[r²SCAN+rVV10, against HSE06's band edges] rhombohedral B2SeS (R3m), H_i defect: donor ionisation energy (EC − ED) = 1.60 eV, defect acceptor level above the valence band edge = 1.19 eV, energy separation between the deepest defect level and the nearest band edge = 1.19 eV, ΔE_form(H_i, q = +1) at the VBM = 1.39 eV
[r2SCAN] hexagonal Ho3Ac(OH)12 (P-6) (remark: 4f moments left out): net magnetization = 0.00 μB/atom
[r2SCAN] orthorhombic cesium copper oxide (CsCu6O8) (Immm): density = 3.21 g/cm3, energy relative to the most stable decomposition products = 96 meV/atom, cohesive energy Ec = 3.84 eV atom⁻¹, total DOS at the Fermi energy = 0.22 per eV per atom
[r2SCAN] MoAlSi (C2), (100) surface: surface energy σ = 2.30 J m⁻²
[r2SCAN] WMo7Re (C2/m): atomic volume = 15.6 Å^3/atom
[HSE06] orthorhombic potassium thallium oxide (K5Tl3O) (Immm): computed lowest direct bandgap = 0.72 eV
[r²SCAN+rVV10] trigonal CsY2AsTe2 (P-3m1): shear modulus G = 27 GPa, E = 67 GPa
[r2SCAN] tetragonal Y-Sc-Al compound YScAl (I4/mmm): density = 3.49 g/cm3, energy relative to the most stable decomposition products = 36 meV/atom, cohesive energy Ec = 4.23 eV atom⁻¹, total DOS at the Fermi energy = 0.57 per eV per atom
[r²SCAN+rVV10] monoclinic Gd2O3 (C2/m): formation energy per atom = -3.78 eV atom⁻¹; vs lab value: formation enthalpy = -1819.6 kJ/mol (monoclinic, 298 K)
[r²SCANh] orthorhombic ZnSi2N2 (Pbca): formation energy per atom = -0.58 eV atom⁻¹
[r2SCAN] monoclinic lanthanum scandium aluminum oxide (La2ScAlO6) (P21/c), (112) face: VBM depth below vacuum = 6.11 eV
[r2SCAN] tetragonal Sc-V-Ru compound ScVRu2(111) slab (P4/mmm): surface energy σ = 2.30 J m⁻²
[r²SCAN+rVV10] PdAuBi3 (P21/m): atomic volume = 25.7 Å^3/atom
[HSE06+D3] cubic thallium yttrium selenide (TlYSe2) (Fd-3m): net magnetization = 0.00 μB/atom
[r2SCAN] ZrNbGa4 (Pmc21): net magnetization = 0.00 μB/atom
[r2SCAN] Zr2TaRe3 (R-3m), (10-17) surface: electron work function = 3.73 eV